PET-OMat-S (machine-learned potential) run on Mn3Fe4Co2Ni (#47) finished: volume = 11.3 Å³ per atom